Within r2SCAN+rVV10, BaIn2As2 (P21/m) is found to have an electron occupation of the 5p subshell per barium atom of 6.0, an occupied Ba 5p band centre relative to the VBM of -13.89 eV, an electron occupation of the 5s subshell per indium atom of 1.1, an occupied In 5s band centre relative to the VBM of -5.78 eV, an electron occupation of the 5p subshell per indium atom of 1.8 and an electron occupation of the 4s subshell per arsenic atom of 1.6. Within r²SCAN, Al8Cu4Tm (I4/mmm) is found to have an electron occupation of the 5d subshell per thulium atom of 2.6, an occupied Tm 5d band centre relative to E_F of -2.90 eV, an electron occupation of the 3d subshell per copper atom of 9.7, an occupied Cu 3d band centre relative to E_F of -4.45 eV, an electron occupation of the 3p subshell per aluminum atom of 2.4 and an occupied Al 3p band centre relative to E_F of -4.50 eV. Au4KCsP2 (I-4m2) was studied in r2SCAN+rVV10, where its electron occupation of the 3p subshell per phosphorus atom equals 4.2 and its occupied P 3p band centre relative to the VBM equals -3.22 eV. Sn4AlPt15 (P4/mmm) was studied in r²SCAN, where its electron occupation of the 5d subshell per platinum atom equals 9.0, its occupied Pt 5d band centre relative to E_F equals -3.50 eV, its electron occupation of the 3p subshell per aluminum atom equals 2.0, its occupied Al 3p band centre relative to E_F equals -5.13 eV, its electron occupation of the 5s subshell per tin atom equals 1.4 and its occupied Sn 5s band centre relative to E_F equals -8.21 eV. Within r²SCAN, PtCoTi3 (P2_1/m) is found to have an electron occupation of the 3d subshell per titanium atom of 2.9, an occupied Ti 3d band centre relative to E_F of -1.85 eV, an electron occupation of the 3d subshell per cobalt atom of 7.8, an occupied Co 3d band centre relative to E_F of -2.20 eV, an electron occupation of the 5d subshell per platinum atom of 8.8 and an occupied Pt 5d band centre relative to E_F of -4.31 eV. Within r2SCAN+rVV10, ZrSiTe4 (Cmc21) is found to have an electron occupation of the 4d subshell per zirconium atom of 3.0, an occupied Zr 4d band centre relative to the VBM of -2.46 eV, an electron occupation of the 3p subshell per silicon atom of 2.5, an electron occupation of the 5s subshell per tellurium atom of 1.8, an occupied Te 5s band centre relative to the VBM of -11.28 eV and an electron occupation of the 5p subshell per tellurium atom of 4.2. Within r2SCAN+U, PtCoPr2O6 (P2_1/c) is found to have an electron occupation of the 5d subshell per praseodymium atom of 1.2, an occupied Pr 5d band centre relative to the VBM of -3.62 eV, an electron occupation of the 3d subshell per cobalt atom of 7.2, an occupied Co 3d band centre relative to the VBM of -2.93 eV, an electron occupation of the 5d subshell per platinum atom of 7.7 and an occupied Pt 5d band centre relative to the VBM of -3.75 eV. CdAg6Te4 (I-42m) was studied in r2SCAN+rVV10, where its electron occupation of the 4d subshell per silver atom equals 9.9, its occupied Ag 4d band centre relative to E_F equals -4.60 eV, its electron occupation of the 4d subshell per cadmium atom equals 10, its occupied Cd 4d band centre relative to E_F equals -9.17 eV, its electron occupation of the 5s subshell per tellurium atom equals 1.9 and its occupied Te 5s band centre relative to E_F equals -11.57 eV. HfPtGa2 (Cmcm) was studied in r²SCAN, where its electron occupation of the 5d subshell per hafnium atom equals 3.0, its occupied Hf 5d band centre relative to E_F equals -3.13 eV, its electron occupation of the 5d subshell per platinum atom equals 8.9, its occupied Pt 5d band centre relative to E_F equals -4.67 eV, its electron occupation of the 4s subshell per gallium atom equals 1.0 and its occupied Ga 4s band centre relative to E_F equals -8.04 eV. Pt2EuLaGe4 (Amm2) was studied in r²SCAN, where its electron occupation of the 4p subshell per germanium atom equals 2.7 and its occupied Ge 4p band centre relative to E_F equals -3.37 eV. Al5CuHf (P4/mmm) was studied in r²SCAN, where its electron occupation of the 5d subshell per hafnium atom equals 3.5, its occupied Hf 5d band centre relative to E_F equals -3.00 eV, its electron occupation of the 3d subshell per copper atom equals 9.7, its occupied Cu 3d band centre relative to E_F equals -4.91 eV, its electron occupation of the 3p subshell per aluminum atom equals 2.2 and its occupied Al 3p band centre relative to E_F equals -4.23 eV. Within r2SCAN+rVV10, C6H6Cl2CuN4 (P-1) is found to have an electron occupation of the 3d subshell per copper atom of 9.3, an occupied Cu 3d band centre relative to the VBM of -2.14 eV, an electron occupation of the 2p subshell per carbon atom of 2.8, an occupied C 2p band centre relative to the VBM of -5.37 eV, an electron occupation of the 2p subshell per nitrogen atom of 3.1 and an occupied N 2p band centre relative to the VBM of -5.69 eV. Sr2Ta5O9 (P4/mmm) was studied in r²SCAN, where its electron occupation of the 5d subshell per tantalum atom equals 3.2, its occupied Ta 5d band centre relative to E_F equals -4.61 eV, its electron occupation of the 2p subshell per oxygen atom equals 5.0 and its occupied O 2p band centre relative to E_F equals -6.70 eV. Within r2SCAN+rVV10, Na3TlTh2Te6 (C2/m) is found to have an electron occupation of the 6s subshell per thallium atom of 1.9, an occupied Tl 6s band centre relative to the VBM of -4.39 eV, an electron occupation of the 6p subshell per thallium atom of 1.2, an electron occupation of the 6d subshell per thorium atom of 2.4, an electron occupation of the 5f subshell per thorium atom of 0.6 and an occupied Th 5f band centre relative to the VBM of -1.68 eV. VTi2Se4 (Cm) was studied in r²SCAN, where its electron occupation of the 3d subshell per titanium atom equals 2.8, its occupied Ti 3d band centre relative to the VBM equals -2.62 eV, its electron occupation of the 3d subshell per vanadium atom equals 3.8, its occupied V 3d band centre relative to the VBM equals -1.89 eV, its electron occupation of the 4p subshell per selenium atom equals 4.6 and its occupied Se 4p band centre relative to the VBM equals -3.94 eV. UTlSbO6 (Imma) was studied in r²SCAN, where its electron occupation of the 5f subshell per uranium atom equals 2.4, its occupied U 5f band centre relative to the VBM equals -2.01 eV, its electron occupation of the 5s subshell per antimony atom equals 0.7, its occupied Sb 5s band centre relative to the VBM equals -8.00 eV, its electron occupation of the 5p subshell per antimony atom equals 1.0 and its occupied Sb 5p band centre relative to the VBM equals -4.60 eV. LuBiB2O6 (R-3) was studied in r²SCAN, where its electron occupation of the 5d subshell per lutetium atom equals 1.1, its occupied Lu 5d band centre relative to the VBM equals -3.80 eV, its electron occupation of the 4f subshell per lutetium atom equals 14, its occupied Lu 4f band centre relative to the VBM equals -2.14 eV, its electron occupation of the 6s subshell per bismuth atom equals 1.9 and its occupied Bi 6s band centre relative to the VBM equals -8.20 eV. FeMn2SbO6 (P2_1/c) was studied in r2SCAN+U, where its electron occupation of the 5p subshell per antimony atom equals 1.1, its occupied Sb 5p band centre relative to the VBM equals -5.66 eV, its electron occupation of the 2p subshell per oxygen atom equals 5.2 and its occupied O 2p band centre relative to the VBM equals -3.43 eV. C5H7N3OS2 (P-1) was studied in r2SCAN+rVV10, where its electron occupation of the 2p subshell per carbon atom equals 2.6, its occupied C 2p band centre relative to the VBM equals -5.76 eV, its electron occupation of the 1s subshell per hydrogen atom equals 0.6, its occupied H 1s band centre relative to the VBM equals -5.98 eV, its electron occupation of the 2p subshell per oxygen atom equals 4.6 and its occupied O 2p band centre relative to the VBM equals -3.91 eV. C4H6CuO5 (Pmn21) was studied in r2SCAN+rVV10, where its electron occupation of the 3d subshell per copper atom equals 9.2, its occupied Cu 3d band centre relative to the VBM equals -1.95 eV, its electron occupation of the 1s subshell per hydrogen atom equals 0.6, its occupied H 1s band centre relative to the VBM equals -5.70 eV, its electron occupation of the 2p subshell per carbon atom equals 2.4 and its occupied C 2p band centre relative to the VBM equals -5.37 eV. Within r²SCAN, Rh4NiY2As3 (P-4m2) is found to have an electron occupation of the 4d subshell per yttrium atom of 2.1, an occupied Y 4d band centre relative to E_F of -2.82 eV, an electron occupation of the 3d subshell per nickel atom of 8.8, an occupied Ni 3d band centre relative to E_F of -1.87 eV, an electron occupation of the 4d subshell per rhodium atom of 8.3 and an occupied Rh 4d band centre relative to E_F of -3.16 eV. SnGa3Au4Sr2 (P-4m2) was studied in r²SCAN, where its electron occupation of the 5s subshell per tin atom equals 1.5, its occupied Sn 5s band centre relative to E_F equals -7.50 eV, its electron occupation of the 5p subshell per tin atom equals 3.0 and its occupied Sn 5p band centre relative to E_F equals -3.21 eV. Ti2Ga2La8O19 (Pm) was studied in r²SCAN, where its electron occupation of the 5d subshell per lanthanum atom equals 1.1, its occupied La 5d band centre relative to the VBM equals -2.22 eV, its electron occupation of the 4f subshell per lanthanum atom equals 0.2, its occupied La 4f band centre relative to the VBM equals -1.24 eV, its electron occupation of the 4s subshell per gallium atom equals 0.5 and its occupied Ga 4s band centre relative to the VBM equals -5.16 eV. Within r²SCAN, SrGeRuO5 (C2/c) is found to have an electron occupation of the 2p subshell per oxygen atom of 5.0 and an occupied O 2p band centre relative to the VBM of -4.12 eV. Within r²SCAN, Ni4Nb5As4 (I4/m) is found to have an electron occupation of the 4d subshell per niobium atom of 4.4, an occupied Nb 4d band centre relative to E_F of -2.83 eV, an electron occupation of the 3d subshell per nickel atom of 8.9, an occupied Ni 3d band centre relative to E_F of -2.09 eV, an electron occupation of the 4s subshell per arsenic atom of 1.4 and an occupied As 4s band centre relative to E_F of -12.96 eV. Ca2PdAlO6 (P21/c) was studied in r²SCAN, where its electron occupation of the 4d subshell per palladium atom equals 7.7, its occupied Pd 4d band centre relative to E_F equals -4.30 eV, its electron occupation of the 3p subshell per aluminum atom equals 0.6, its occupied Al 3p band centre relative to E_F equals -4.09 eV, its electron occupation of the 2p subshell per oxygen atom equals 5.1 and its occupied O 2p band centre relative to E_F equals -2.29 eV. C10H10O2S2 (P2_1) was studied in r2SCAN+rVV10, where its electron occupation of the 3p subshell per sulfur atom equals 2.7 and its occupied S 3p band centre relative to the VBM equals -4.49 eV. Within r²SCAN, Pt5RhW2 (Amm2) is found to have an electron occupation of the 5d subshell per tungsten atom of 4.8, an occupied W 5d band centre relative to E_F of -3.76 eV, an electron occupation of the 4d subshell per rhodium atom of 8.3, an occupied Rh 4d band centre relative to E_F of -3.00 eV, an electron occupation of the 5d subshell per platinum atom of 8.9 and an occupied Pt 5d band centre relative to E_F of -4.24 eV. Within r²SCAN, Cu2K3O4 (Cmcm) is found to have an electron occupation of the 3p subshell per potassium atom of 5.9, an occupied K 3p band centre relative to the VBM of -13.72 eV, an electron occupation of the 3d subshell per copper atom of 9.1, an occupied Cu 3d band centre relative to the VBM of -3.42 eV, an electron occupation of the 2p subshell per oxygen atom of 5.1 and an occupied O 2p band centre relative to the VBM of -3.10 eV. AlZn3Ba2Ge4 (P-4m2) was studied in r²SCAN, where its electron occupation of the 5p subshell per barium atom equals 6.0, its occupied Ba 5p band centre relative to E_F equals -13.76 eV, its electron occupation of the 3d subshell per zinc atom equals 10, its occupied Zn 3d band centre relative to E_F equals -7.65 eV, its electron occupation of the 3p subshell per aluminum atom equals 2.1 and its occupied Al 3p band centre relative to E_F equals -4.69 eV. Within r²SCAN, Au5AgBa6 (Immm) is found to have an electron occupation of the 5p subshell per barium atom of 6.0, an occupied Ba 5p band centre relative to E_F of -14.35 eV, an electron occupation of the 4d subshell per silver atom of 9.9, an occupied Ag 4d band centre relative to E_F of -5.01 eV, an electron occupation of the 5d subshell per gold atom of 9.9 and an occupied Au 5d band centre relative to E_F of -4.55 eV. Within r²SCAN, GaZnPt2Y (I-4m2) is found to have an electron occupation of the 4s subshell per gallium atom of 1.3, an occupied Ga 4s band centre relative to E_F of -7.03 eV, an electron occupation of the 4p subshell per gallium atom of 2.5 and an occupied Ga 4p band centre relative to E_F of -3.94 eV.